First-principles data

Q: What does harmonic transition-state theory on r2SCAN+rVV10//rev-vdW-DF2 give for the reaction CH3NH2* → CH3NH* + H* on Al/Cu-terminated θ-CuAl2(101) (remark: the same calculation in rev-vdW-DF2 missed its lab check on barriers)?
A: The log10 of the forward rate constant in s⁻¹ (200 °C) is 3.2, the log10 of the forward rate constant in s⁻¹ (300 °C) is 4.9, the log10 of the forward rate constant in s⁻¹ (400 °C) is 6.1, the log10 of the backward rate constant in s⁻¹ (300 °C, per site at unit coverages) is 0.4 and the log10 of the reaction probability per collision from the gas (300 °C) is -1.4.

Q: What does harmonic transition-state theory on optB88-vdW//rev-vdW-DF2 give for the reaction Ti(CH3)Cl3* → Ti(CH2)Cl3* + H* on Al-terminated γ-TiAl(110) precovered with 6.6 C2H5 per nm² (1.37 nm² cell) (remark: the same calculation in rev-vdW-DF2 missed its lab check on clean surfaces' barriers; the surface itself rearranges; an adsorbed state may be short-lived; the layer rearranges into a higher form than its reference, and a lower one may exist; may include a further rebuilding of the surface; may be too fast, as any rise to the separated fragments isn't counted)?
A: The log10 of the forward rate constant in s⁻¹ (200 °C) is -17.2, the log10 of the forward rate constant in s⁻¹ (300 °C) is -12.2 and the log10 of the forward rate constant in s⁻¹ (400 °C) is -8.6.

Q: What does harmonic transition-state theory on r2SCAN+rVV10//rev-vdW-DF2 give for Si$_{3}$H$_{8}$(ad) → SiH$_{3}$SiH$_{2}$SiH$_{2}$(ad) + H(ad) on Co/Si-terminated CoSi(100) precovered with PF$_{3}$ at 4.3 × 10¹⁴ cm⁻² (supercell area of 1.17 nm²) (remark: the same calculation in rev-vdW-DF2 missed its lab check on clean surfaces' barriers; the slab's lower magnetic state isn't used)?
A: The log10 of the forward rate constant in s⁻¹ (200 °C) is 12.2, the log10 of the forward rate constant in s⁻¹ (300 °C) is 12.3, the log10 of the forward rate constant in s⁻¹ (400 °C) is 12.4 and the log10 of the reaction probability per collision from the gas (300 °C, if the layer doesn't block it) is 0.0.

Q: What does harmonic transition-state theory on rev-vdW-DF2 give for CH$_{3}$NH* → CH$_{3}$* + NH* on Al-terminated Ni$_{2}$Al$_{3}$(10$\bar{1}$1) (remark: this method missed its lab check on barriers)?
A: The log10 of the forward rate constant in s⁻¹ (200 °C) is -8.3, the log10 of the forward rate constant in s⁻¹ (300 °C) is -4.4, the log10 of the forward rate constant in s⁻¹ (400 °C) is -1.6 and the log10 of the backward rate constant in s⁻¹ (300 °C, per site at unit coverages) is -12.7.

Task: estimate the harmonic transition-state theory on rev-vdW-DF2 result for the reaction Rh(C2H4)2(acac)* → Rh(C2H4)(acac)* + C2H4* on Rh(111) precovered with 5.7 NH per nm² (1.57 nm² cell, acac: acetylacetonate) (remark: this method missed its lab check on clean surfaces' barriers; the barrier may be far too high, as the path may not begin at the reactant's lowest pose; DFT didn't follow the whole path; may be too fast, as any rise to the separated fragments isn't counted).
Answer: log10 of the forward rate constant in s⁻¹ (200 °C) 0.0, log10 of the forward rate constant in s⁻¹ (300 °C) 2.2 and log10 of the forward rate constant in s⁻¹ (400 °C) 3.7

Task: estimate the harmonic transition-state theory on rev-vdW-DF2 result for the reaction Ir(cod)(Cp)* + O* → Ir(cod)* + cyclo[CH(O)CHCHCHCH]* on Ir(211) precovered with 7.7 O per nm² (1.82 nm² cell, cod: 1,5-cyclooctadiene) (remark: this method missed its lab check on clean surfaces' barriers; the path may rise further; the barrier may be too low, as DFT didn't follow the whole path; only an estimate, as no saddle converged; may be too fast, as any rise to the separated fragments isn't counted).
Answer: log10 of the forward rate constant in s⁻¹ (200 °C, per site at unit coverages) -2.0, log10 of the forward rate constant in s⁻¹ (300 °C, per site at unit coverages) 0.6 and log10 of the forward rate constant in s⁻¹ (400 °C, per site at unit coverages) 2.5

Q: What does harmonic transition-state theory on rev-vdW-DF2 give for the reaction Co(CO)3(NO)* → Co(CO)2(NO)* + CO* on Si-terminated CoSi2(111) precovered with 8.1 Cl per nm² (1.12 nm² cell) (remark: this method missed its lab check on clean surfaces' barriers; the surface itself rearranges; may be too fast, as any rise to the separated fragments isn't counted)?
A: The log10 of the forward rate constant in s⁻¹ (200 °C) is -2.4, the log10 of the forward rate constant in s⁻¹ (300 °C) is 0.6, the log10 of the forward rate constant in s⁻¹ (400 °C) is 2.6 and the log10 of the reaction probability per collision from the gas (300 °C, if the layer doesn't block it) is -14.0.

Task: estimate the harmonic transition-state theory on r2SCAN+rVV10//rev-vdW-DF2 result for Al(CH$_{3}$CH(CH$_{2}$)CH$_{3}$)2F* decomposition to Al(CH$_{3}$CH(CH$_{2}$)CH$_{3}$)2* + F* on the Al termination of NiAl(100) (remark: the same calculation in rev-vdW-DF2 missed its lab check on barriers).
Answer: log10 of the forward rate constant in s⁻¹ (200 °C) 6.5, log10 of the forward rate constant in s⁻¹ (300 °C) 7.6, log10 of the forward rate constant in s⁻¹ (400 °C) 8.4, log10 of the backward rate constant in s⁻¹ (300 °C, per site at unit coverages) 7.8 and log10 of the reaction probability per collision from the gas (300 °C) 0.0

Q: What does harmonic transition-state theory on rev-vdW-DF2 give for the reaction MoCp(NO)* → Mo(Cp)* + NO* on Mo(111) (remark: this method missed its lab check on barriers; only an estimate, as no saddle converged)?
A: The log10 of the forward rate constant in s⁻¹ (200 °C) is 10.3, the log10 of the forward rate constant in s⁻¹ (300 °C) is 10.6 and the log10 of the forward rate constant in s⁻¹ (400 °C) is 10.8.

Q: What does harmonic transition-state theory on rev-vdW-DF2 give for the dissociation of adsorbed Ta(CH$_{3}$)$_{3}$Cl$_{2}$ into adsorbed Ta(CH$_{3}$)$_{2}$Cl$_{2}$ and CH$_{3}$ on Al-terminated Al$_{3}$Ta(110) with 17.9 preadsorbed Ta atoms per nm² (supercell area of 1.4 nm²) (remark: this method missed its lab check on clean surfaces' barriers; it may split as it lands; may be too fast, as any rise to the separated fragments isn't counted; DFT didn't follow the whole path; further bonds break past the saddle)?
A: The log10 of the forward rate constant in s⁻¹ (200 °C) is 9.0, the log10 of the forward rate constant in s⁻¹ (300 °C) is 9.6 and the log10 of the forward rate constant in s⁻¹ (400 °C) is 10.1.

Task: estimate the harmonic transition-state theory on r2SCAN+rVV10//rev-vdW-DF2 result for SiHCl$_{3}$(ad) → SiHCl$_{2}$(ad) + Cl(ad) on Ni/Si-terminated NiSi(111) precovered with CH$_{2}$CHCH$_{2}$ at 1.7 × 10¹⁴ cm⁻² (supercell area of 1.16 nm²) (remark: the same calculation in rev-vdW-DF2 missed its lab check on clean surfaces' barriers; the saddle is mainly another motion than the bond's breaking).
Answer: log10 of the forward rate constant in s⁻¹ (200 °C) 10.2, log10 of the forward rate constant in s⁻¹ (300 °C) 10.4, log10 of the forward rate constant in s⁻¹ (400 °C) 10.6 and log10 of the backward rate constant in s⁻¹ (300 °C, per site at unit coverages) -3.8

Q: What does harmonic transition-state theory on optB88-vdW//rev-vdW-DF2 give for the surface step WOCl$_{4}$* + H* → WOCl$_{3}$* + HCl* on the Si-terminated (112) surface of tetragonal WSi$_{2}$ with 7.2 pre-adsorbed H per nm² (supercell area of 1.24 nm²) (remark: the same calculation in rev-vdW-DF2 missed its lab check on clean surfaces' barriers; the layer rearranges into a higher form than its reference, and a lower one may exist; the barrier may be too high, as the path starts above the reactants' lowest state; the barrier may be too low, as DFT didn't follow the whole path; DFT didn't follow the whole path; may be too fast, as any rise to the separated fragments isn't counted; further bonds break past the saddle)?
A: The log10 of the forward rate constant in s⁻¹ (200 °C, per site at unit coverages) is -8.5, the log10 of the forward rate constant in s⁻¹ (300 °C, per site at unit coverages) is -4.7 and the log10 of the forward rate constant in s⁻¹ (400 °C, per site at unit coverages) is -2.0.

Task: estimate the harmonic transition-state theory on r2SCAN+rVV10//rev-vdW-DF2 result for the reaction Al(N(CH3)2)Br2* → Al(N(CH3)2)Br* + Br* on Al-terminated D023-ZrAl3(110) (remark: the same calculation in rev-vdW-DF2 missed its lab check on barriers).
Answer: log10 of the forward rate constant in s⁻¹ (200 °C) 11.6, log10 of the forward rate constant in s⁻¹ (300 °C) 11.7, log10 of the forward rate constant in s⁻¹ (400 °C) 11.9, log10 of the backward rate constant in s⁻¹ (300 °C, per site at unit coverages) 10.7 and log10 of the reaction probability per collision from the gas (300 °C) 0.0

Q: What does harmonic transition-state theory on r2SCAN+rVV10//rev-vdW-DF2 give for *HCHO → *CH$_{2}$ + *O on Ru(0001) predosed with oxygen to 11.8 atoms nm⁻² (supercell area of 1.02 nm²) (remark: the same calculation in rev-vdW-DF2 missed its lab check on clean surfaces' barriers; the barrier may be too high, as the path starts above the reactants' lowest state; the layer rearranges into a higher form than its reference, and a lower one may exist)?
A: The log10 of the forward rate constant in s⁻¹ (200 °C) is -0.4, the log10 of the forward rate constant in s⁻¹ (300 °C) is 2.0, the log10 of the forward rate constant in s⁻¹ (400 °C) is 3.7, the log10 of the backward rate constant in s⁻¹ (300 °C, per site at unit coverages) is 0.5 and the log10 of the reaction probability per collision from the gas (300 °C, if the layer doesn't block it) is -9.6.

Task: estimate the harmonic transition-state theory on r2SCAN+rVV10//rev-vdW-DF2 result for the Al(C2H5)3 + RuCl2(CO)3 → Al(C2H5)3Cl + RuCl(CO)3 reaction with all species adsorbed on Al/Ru-terminated RuAl(110) (remark: the same calculation in rev-vdW-DF2 missed its lab check on barriers; the barrier may be too low, as DFT didn't follow the whole path; the slab's lower magnetic state isn't used).
Answer: log10 of the forward rate constant in s⁻¹ (200 °C, per site at unit coverages) -0.7, log10 of the forward rate constant in s⁻¹ (300 °C, per site at unit coverages) 1.7 and log10 of the forward rate constant in s⁻¹ (400 °C, per site at unit coverages) 3.3

Q: What does harmonic transition-state theory on optB88-vdW//rev-vdW-DF2 give for the reaction Al(dmap)Cl2* → AlCl2* + dmap* on Al/Cu-terminated η2-CuAl(001) (axes b < c < a) (dmap: 1-dimethylamino-2-propoxide) (remark: the same calculation in rev-vdW-DF2 missed its lab check on barriers; the surface itself rearranges; DFT didn't follow the whole path)?
A: The log10 of the forward rate constant in s⁻¹ (200 °C) is 3.6, the log10 of the forward rate constant in s⁻¹ (300 °C) is 5.3, the log10 of the forward rate constant in s⁻¹ (400 °C) is 6.5, the log10 of the backward rate constant in s⁻¹ (300 °C, per site at unit coverages) is 7.5 and the log10 of the reaction probability per collision from the gas (300 °C) is 0.0.

Task: estimate the harmonic transition-state theory on rev-vdW-DF2 result for the reaction MoCp2* → Mo(Cp)* + (Cp)* on Mo/N-terminated β-Mo2N(001) (remark: this method missed its lab check on barriers; an adsorbate's ring lies on the surface, and has nearly left its metal).
Answer: log10 of the forward rate constant in s⁻¹ (200 °C) 9.0, log10 of the forward rate constant in s⁻¹ (300 °C) 9.9 and log10 of the forward rate constant in s⁻¹ (400 °C) 10.6

Q: What does harmonic transition-state theory on optB88-vdW//rev-vdW-DF2 give for the ScBr$_{3}$* + H* → ScBr$_{2}$* + HBr* step on Sc/Si-terminated ScSi(010) in the c < a < b axis setting (remark: the same calculation in rev-vdW-DF2 missed its lab check on barriers; the path's real top is probably higher; probably too high; only an estimate, as no saddle converged)?
A: The log10 of the forward rate constant in s⁻¹ (200 °C, per site at unit coverages) is -20.2, the log10 of the forward rate constant in s⁻¹ (300 °C, per site at unit coverages) is -14.1 and the log10 of the forward rate constant in s⁻¹ (400 °C, per site at unit coverages) is -9.8.

Task: estimate the harmonic transition-state theory on rev-vdW-DF2 result for the reaction Mo(N(CH3)2)4* → Mo(CH3NCH2)(N(CH3)2)3* + H* on Si-terminated tetragonal MoSi2(112) precovered with 3.6 N(CH3)2 per nm² (supercell area of 1.65 nm²) (remark: this method missed its lab check on clean surfaces' barriers; may be too fast, as any rise to the separated fragments isn't counted).
Answer: log10 of the forward rate constant in s⁻¹ (200 °C) 3.1, log10 of the forward rate constant in s⁻¹ (300 °C) 4.8, log10 of the forward rate constant in s⁻¹ (400 °C) 6.0 and log10 of the reaction probability per collision from the gas (300 °C, if the layer doesn't block it) -7.8

Q: What does harmonic transition-state theory on r2SCAN+rVV10//rev-vdW-DF2 give for the reaction SiH3CH3* → SiH2CH3* + H* on Si-terminated C54-TiSi2(111) precovered with 3.9 (Cp) per nm² (supercell area of 1.82 nm²) (remark: the same calculation in rev-vdW-DF2 missed its lab check on clean surfaces' barriers; the layer has a lower arrangement that the search missed)?
A: The log10 of the forward rate constant in s⁻¹ (200 °C) is 3.7, the log10 of the forward rate constant in s⁻¹ (300 °C) is 4.9, the log10 of the forward rate constant in s⁻¹ (400 °C) is 5.7 and the log10 of the reaction probability per collision from the gas (300 °C, if the layer doesn't block it) is -7.7.

Task: estimate the harmonic transition-state theory on RPBE//rev-vdW-DF2 result for the reaction SiHCl3* → SiCl3* + H* on Si-terminated NbSi2(10-12) precovered with 7.8 CH3 per nm² (1.53 nm² cell) (remark: the surface itself rearranges; the layer rearranges into a higher form than its reference, and a lower one may exist; may include a further rebuilding of the surface; the saddle is mainly another motion than the bond's breaking; may be too fast, as any rise to the separated fragments isn't counted; the reactant is unbound in this method, so this means little).
Answer: log10 of the forward rate constant in s⁻¹ (200 °C) -8.6, log10 of the forward rate constant in s⁻¹ (300 °C) -5.0 and log10 of the forward rate constant in s⁻¹ (400 °C) -2.5

Task: estimate the harmonic transition-state theory on RPBE//rev-vdW-DF2 result for the reaction Hf(N(CH3)2)4(NH2)* → Hf(HN(CH3)2)(N(CH3)2)3(NH)* on Hf/N-terminated HfN(100).
Answer: log10 of the forward rate constant in s⁻¹ (200 °C) 0.2, log10 of the forward rate constant in s⁻¹ (300 °C) 2.3, log10 of the forward rate constant in s⁻¹ (400 °C) 3.8 and log10 of the backward rate constant in s⁻¹ (300 °C) 3.1